Al4Zn3PdLa2 (P-4m2, no. 115) | r²SCAN | real dielectric function ε1(633 nm): -2.9 | imaginary part of the dielectric constant at a wavelength of 633 nm: 24
Y4PTe2Se (P2/m) | r²SCAN+rVV10 | real dielectric function ε1(633 nm): 0.68 | imaginary part of the dielectric constant at a wavelength of 633 nm: 6.4
Sr2MgIn3 (Cm) | r²SCAN | real dielectric function ε1(633 nm): -4.7 | imaginary part of the dielectric constant at a wavelength of 633 nm: 27
Nb7B6C3 (Cmmm) | r²SCAN | real dielectric function ε1(633 nm): 11 | imaginary part of the dielectric constant at a wavelength of 633 nm: 35
Pd5La2P2 (P4/mmm, no. 123) | r²SCAN | real dielectric function ε1(633 nm): 9.5 | imaginary part of the dielectric constant at a wavelength of 633 nm: 22
Sn4AuPt3Sr2 (P-4m2, no. 115) | r²SCAN | real dielectric function ε1(633 nm): -9.9 | imaginary part of the dielectric constant at a wavelength of 633 nm: 17
ZnPt2MgBa (I-4m2, no. 119) | r²SCAN | real dielectric function ε1(633 nm): 1.1 | imaginary part of the dielectric constant at a wavelength of 633 nm: 13
RhAgTe4 (P2/m, no. 10) | r²SCAN+rVV10 | real dielectric function ε1(633 nm): 2.0 | imaginary part of the dielectric constant at a wavelength of 633 nm: 20
AuPtNi2 (P4/nmm, no. 129) | r²SCAN | real dielectric function ε1(633 nm): -13 | imaginary part of the dielectric constant at a wavelength of 633 nm: 18
Al3Zr4 (P6/mmm, no. 191) | r²SCAN | real dielectric function ε1(633 nm): -4.3 | imaginary part of the dielectric constant at a wavelength of 633 nm: 26
Ca4Ag2Au (R-3m) | r²SCAN | real dielectric function ε1(633 nm): -8.9 | imaginary part of the dielectric constant at a wavelength of 633 nm: 5.0
Y4In2O (I4/mmm) | r²SCAN | real dielectric function ε1(633 nm): -2.1 | imaginary part of the dielectric constant at a wavelength of 633 nm: 14
AlMo4W (C2/m, no. 12) | r²SCAN | real dielectric function ε1(633 nm): 7.6 | imaginary part of the dielectric constant at a wavelength of 633 nm: 34
VNbCTe2 (P3m1, no. 156) | r²SCAN+rVV10 | real dielectric function ε1(633 nm): 12 | imaginary part of the dielectric constant at a wavelength of 633 nm: 16
Ca2Cu3AgAs4 (P-4m2) | r²SCAN | real dielectric function ε1(633 nm): 7.7 | imaginary part of the dielectric constant at a wavelength of 633 nm: 5.3
AlIr5Mg2P2 (P4/mbm, no. 127) | r²SCAN | real dielectric function ε1(633 nm): 0.42 | imaginary part of the dielectric constant at a wavelength of 633 nm: 11
Al2Ir3Sc (P4/mmm, no. 123) | r²SCAN | real dielectric function ε1(633 nm): 3.0 | imaginary part of the dielectric constant at a wavelength of 633 nm: 16
Ga3Ni4Ta (R-3m, no. 166) | r²SCAN | real dielectric function ε1(633 nm): 4.8 | imaginary part of the dielectric constant at a wavelength of 633 nm: 18
Li3Si9B36C (R3m) | r²SCAN | real dielectric function ε1(633 nm): 4.8 | imaginary part of the dielectric constant at a wavelength of 633 nm: 1.9
NiScAs (Pnma, no. 62) | r²SCAN | real dielectric function ε1(633 nm): 8.5 | imaginary part of the dielectric constant at a wavelength of 633 nm: 22
Zn17Pr2 (R-3m, no. 166) | r²SCAN | real dielectric function ε1(633 nm): 2.9 | imaginary part of the dielectric constant at a wavelength of 633 nm: 30
BiCuYb (P6_3/mmc, no. 194) | r²SCAN | real dielectric function ε1(633 nm): 23 | imaginary part of the dielectric constant at a wavelength of 633 nm: 27
Sn2Au (Pbca, no. 61) | r²SCAN | real dielectric function ε1(633 nm): -13 | imaginary part of the dielectric constant at a wavelength of 633 nm: 37
Zn3Pd2Ba2 (C2/m, no. 12) | r²SCAN | real dielectric function ε1(633 nm): -7.3 | imaginary part of the dielectric constant at a wavelength of 633 nm: 13